Formula, Space group, Case, Functional, Relative Li-s weight at the conduction band edge of the isolated layer [%], Relative O-s weight at the conduction band edge of the isolated layer [%], O p contribution to the monolayer conduction band minimum [%], Relative P-s weight at the conduction band edge of the isolated layer [%], P p contribution to the monolayer conduction band minimum [%]
lithium metaphosphate, Pbcm, orbitals: Li O P, r2SCAN+D4, 46, 27, 4, 12, 4